DFT results

[optB86b-vdW on r2SCAN geometries] AuAl2 (Fm-3m), Ag on Au's site, rich limits set by the pure elements or spontaneous vacancies, ignoring other compounds (remark: not checked against measurements): solution energy (Au-rich, Ag from bulk Ag) = 1.29 eV, solution energy (Al-rich, Ag from bulk Ag) = -0.03 eV
[PBEsol on r2SCAN geometries] MoP (P-6m2), Si on the Mo site (remark: not checked against measurements): solution energy (against bulk Si and bulk Mo) = 3.76 eV
[RPBE on r2SCAN geometries] RhSi (Pnma), Mo on the Rh site, chemical potentials bounded by the elemental phases or spontaneous vacancy formation, competing compounds not considered (remark: not checked against measurements): solution energy (Rh-rich, Mo from bulk Mo) = 1.84 eV, solution energy (Si-rich, Mo from bulk Mo) = 0.26 eV
[optB86b-vdW on r2SCAN geometries] NbN (P-6m2), Fe on Nb's site (remark: not checked against measurements): solution energy (against bulk Fe and bulk Nb) = 2.80 eV